Calculated properties

RPBE//r2SCAN+rVV10 gives the reaction SiH3(g) + Cl* → SiH3Cl(g) (abstraction by a radical) at a surface Ge atom on Cl-passivated Ge(001)-(2×1) (A = 2.56 nm² per surface cell) (remark: r2SCAN+rVV10 missed its lab check on barriers; no saddle was found; the barrier from the intact adsorbed state is unknown) an overall barrier (largest rise from any state to a later one, desorption included) of 0.00 eV.

r²SCAN predicts that substitutional Cl (Cl_Cu) in the off-centre configuration in CuAl (space group C2/m) (Cu 2a site, β = 125°) (remark: not checked against measurements) has a formation energy relative to that of Cl's most stable site (extreme Cu-rich limit, where a native defect costs no energy) of 0.97 eV, a formation energy relative to that of Cl's most stable site (extreme Al-rich limit, where a native defect costs no energy) of 0.67 eV and a formation energy relative to that of Cl's most stable site (chemical potentials midway between their two extremes) of 0.67 eV.

HSE06 gives the H2O/2OH defect from one additional water molecule in amorphous In-Ga-Zn-O (cation composition 2:1:3) (at a site beside a void where it rests at charge 0 as two hydroxyls, with O bonded to Zn at 2.01 Å, In at 2.18 Å, In at 2.30 Å, and O bonded to Zn at 1.92 Å, In at 2.13 Å) (remark: a learned potential made the glass; not checked against measurements, and a related check on crystals missed; one site in one model) an energy as two hydroxyls less that as the whole molecule of -0.90 eV.

r2SCAN-D4/SMD//B3LYP-D4 with no outer waters predicts that the aqueous conversion of [HfF(OH)3(H2O)2] (distorted octahedral, singlet) to [HfF(OH)3(H2O)] (trigonal bipyramidal, singlet) (balanced by liquid water) (remark: not checked against measurements) has a standard Gibbs energy change at 25 °C of 18.2 kJ/mol.

r2SCAN+rVV10 gives a top Zr atom (originally bonded to 6 F) carrying 3 CH3 (the surface has 3 F fewer) on (1̄11) crystal plane of beta-phase ZrF₄, as a surface (surface area of 1.80 nm² per cell) a Bader charge of the Zr atom of 2.51 e, a total Bader charge of the ligands of -1.43 e, an outward displacement of the Zr atom of 0.34 Å, a length of the Zr atom's shortest bond to the surface of 2.08 Å and a number of the Zr atom's remaining bonds to the surface of 4.

r2SCAN+rVV10 gives H2 adsorbed on a full inhibitor layer of aniline (bound by aniline + OH* → C6H6N* + H2O; 2.7 per nm²) on amorphous TiO2 with 4.1 OH per nm² (1.46 nm² cell) (remark: one patch of a glass that a learned potential made) a change in the cell's dipole moment on adsorption (positive if its positive end points outward) of 0.02 e Å, a zero-point correction to the adsorption energy of 0.06 eV and a harmonic entropy of adsorption (250 °C, 1 bar) of -81 J/(mol K).

r2SCAN+rVV10 predicts that the reaction HfCp(NMe2)3 → C11H22HfN3* + H* (by C-H scission; HfCp(NMe2)3 = (cyclopentadienyl)tris(dimethylamido)hafnium) at a full inhibitor layer of aniline (bound by aniline → C6H6N* + ½ H2; 1.9 per nm²), less one molecule per cell, on Ru(0001) (clean surface) (A = 1.57 nm² per cell) has a Bader charge of the reacting Ru atom at the transition state of 0.04 e, a Bader charge of the reacting C atom at the transition state of 0.21 e and a Bader charge of the reacting H atom at the transition state of -0.02 e.

r2SCAN+rVV10 gives ZrCl₄ adsorbate on a bare silicon (100) substrate, p(2×2) buckled-dimer surface (adsorbed without dissociation, 0.85/nm²) (remark: partly dissociated, with a bond stretched by over 18%; at best metastable, as a reacted form is lower in r2SCAN+rVV10) a net Bader charge on the adsorbate of -0.65 e and a vacuum level shift on adsorption of 0.50 eV.

r2SCAN+rVV10 predicts that La-doped monoclinic Hf₀.₅Zr₀.₅O₂ (P21/c) with La on 6.25% of cation sites and charge-compensating vacancies on 1.56% of O sites (lattice-matched to the polar phase's (001) plane under 0% biaxial strain, own minimum-energy orientation, cation disorder from a single Hf₁₅Zr₁₅La₂O₆₃ SQS) has a volume per cation site of 34.92 Å³ and a mean in-plane stress (positive if tensile) of -0.8 GPa.

HSE06 + transition-state theory with a kT/h prefactor gives V_O near the m-ZrO₂(001)/a-SiO₂ interface (0.2 Å into the monoclinic ZrO2 from interface 1, total charge +1, reaction: H in the O vacancy → the vacancy + H on a nearby anion) (remark: one path at one site in one model; a route with other bond changes is lower; not checked against measurements) a log10 of the zero-point-corrected forward rate per second (at 125 °C) of -16.9, a log10 of the zero-point-corrected forward rate per second (at 400 °C) of -4.5, a log10 of the zero-point-corrected reverse rate per second (at 125 °C) of 6.7 and a log10 of the zero-point-corrected reverse rate per second (at 400 °C) of 9.5.

optB88-vdW//rev-vdW-DF2 gives C adatom overlayer on Rh(211) (in-plane cell area 1.07 nm²) (remark: the surface itself rearranges; lies above a mixture of thinner and denser layers in rev-vdW-DF2) a mean formation energy per adsorbate (15.0 per nm², against CH4(g) and H2(g)) of 2.03 eV.

r²SCAN gives Ge at the In position (GeIn) in ordered In₀.₁₂₅Al₀.₈₇₅N (space group Cm) (ordered alloy) a distance from the Ge atom to its nearest neighbour, N (charge +1) of 1.88 Å and a displacement of the Ge atom from the lattice site (charge +1) of 0.02 Å.

HSE06 gives a F–As defect pair (FO–AsSi) in alpha-quartz silica (charge +1, spin 1/2, about C1 symmetry, nucleus: O with 1 Si at 1.67 Å and 1 As at 1.71 Å, 1.71 Å from the atom with the most spin) (remark: this charge is never the stable one) an isotropic ¹⁷O hyperfine coupling a of -26.7 MHz, an axial ¹⁷O hyperfine coupling b (A∥ = a + 2b) of -29.3 MHz, a quadrupole coupling eQVzz/h of ¹⁷O of -7.92 MHz, a field-gradient asymmetry η of 0.51, a net spin on the atom (in its Voronoi cell) of 0.156 electrons and a net s spin on the atom (in its PAW sphere) of 0.004 electrons.

DD-RSH-CAM predicts that Fe on Al's site in AlSb (space group F-43m) (remark: this method missed its lab check) has a highest stable charge of 0.00 e and a lowest stable charge of -1 e.

LAK on r2SCAN geometries gives a Zn atom (bonded to 3 O; to 4 O without the defect; 2.50 Å from the defect) at an O vacancy (charge 0; the missing O was bonded to 2 In, 1 Ga and 1 Zn; nearest metals Ga at 1.4 Å, In at 2.0 Å, Zn at 2.5 Å, In at 2.7 Å and Zn at 3.2 Å) in InGaZnO₄ with an amorphous structure (remark: such values missed their lab check; a learned potential made the glass) a quadrupole coupling C_Q of ⁶⁷Zn of 46.5 MHz.

r²SCAN predicts that Sc-Si divacancy in ScSi (space group Cmcm) (remark: this method missed its lab check on diffusion in compounds; uses lower magnetic states in which it wasn't relaxed) has a migration barrier (along c) of 1.39 eV and an activation energy of diffusion, formation plus migration (along c, stoichiometric crystal at 300 °C) of 4.80 eV.

PW6B95-D3(BJ)//ωB97X-D3(BJ) predicts that the gas-phase abstraction Ru(dmbd)(CO)3 + CH3 → Ru(CH3C(CH2)C(CH2)CH2)(CO)3 + CH4 (dmbd: 2,3-dimethylbutadiene) (remark: the same calculation in ωB97M-V missed its lab check on transition metals' reaction enthalpies) has a reaction enthalpy at 298 K of -56.8 kJ/mol.

HSE06 gives the H interstitial (Hᵢ) in indium phosphide (InP) (q = -1) (remark: rough, as an atom is too loosely held to be harmonic; rough, as it relaxed to another structure than r2SCAN's; that move may be an artifact of one k-point) an on-site force constant of H (softest direction) of 1.6 eV/Å², an on-site force constant of H (intermediate direction) of 1.9 eV/Å² and an on-site force constant of H (stiffest direction) of 3.8 eV/Å².

ωB97M-V//ωB97X-D3(BJ) predicts that the gas-phase dissociative ionization e⁻ + SnF(dmamp) → Sn(dmamp) + F⁺ + 2 e⁻ (dmamp: 1-dimethylamino-2-methyl-2-propoxo) (remark: not checked against measurements) has a thermochemical threshold energy at 0 K of 22.96 eV.

ωB97X-D3(BJ) gives the transition state of the gas-phase ligand exchange Pt(MeCp)(CH3)3 + Zn(C2H5)2 → Pt(C2H5)(MeCp)(CH3)2 + Zn(C2H5)(CH3) (singlet path) a Pt-C distance (breaking bond) of 2.20 Å, a Pt-C Mayer bond order (breaking bond) of 0.78, a Zn-C distance (breaking bond) of 2.00 Å, a Zn-C Mayer bond order (breaking bond) of 0.90, a Pt-C distance (forming bond) of 3.03 Å and a Pt-C Mayer bond order (forming bond) of 0.08.

rev-vdW-DF2//r2SCAN+rVV10 gives the reaction [C4H12NSi]* + Mo(C6H6)2 → [C4H12NSi]Mo(C6H6)* + C6H6 at a full inhibitor layer of bis(dimethylamino)dimethylsilane (bound by SiMe2(NMe2)2 + H* → SiC4H12N* + C2H7N; 1.8 per nm²), less one molecule per cell, on amorphous Al2O3 with 7.2 OH per nm² (1.11 nm² cell) (remark: not checked against measurements; a structure isn't fully relaxed; an unconfirmed saddle; one patch of a glass that a learned potential made; the slab has a lower form) a transition-state energy (relative to the separated reactants) of 2.03 eV.

ωB97M-V//ωB97X-D3(BJ) gives the gas-phase dissociative ionization e⁻ + IF5 → IF4 + F⁺ + 2 e⁻ (remark: not checked against measurements) a thermochemical threshold energy at 0 K of 21.18 eV.

PBEsol predicts that (N + F)-doped rutile TiO₂ (8-f.u. cell, O sites substituted with 1 N and 1 F) (lowest-energy ordering found, stress-free Cm structure, ideal rutile setting with a ≤ b, clamped single-domain response at 0 K) (remark: the same calculation in r2SCAN+rVV10 missed its lab check; the cell is polar, so this may be a frozen ferroelectric's response; undoped rutile TiO2 comes out much too soft) has a mean static permittivity of 154, a static permittivity along a of 113, a static permittivity along b of 113 and a static permittivity along c of 237.

HSE06//r2SCAN+rVV10 gives the removal of one surface atom as Si(g) on 4H-SiC(0001), with one H on each top Si atom, after adsorbing 2.0 O per nm² (surface area of 0.98 nm² per cell) (remark: not checked against measurements; a rebuilt layer, which a real surface needn't reach; an upper bound; on the hexagonally stacked one of this polytype's two terraces) a removal energy (at the easiest site found, with any ligands taken from the surface) of 11.62 eV.